Computed values

zinc-blende BP in F-43m; AM05; B0 167 GPa; vs expt.: bulk modulus = 172 GPa